Compound, Space group, Theory, Remark, Energy relative to the composition-weighted average of Y₂CI₂ and Y₂SiI₂ in their R3̄m forms [meV atom⁻¹]
Y6SiC2I6, C2/m, SCAN+rVV10, doubtful: it includes the strain energy of another functional's geometry, 25.11
Y6Si2CI6, C2/m, rev-vdW-DF2, -, 23.00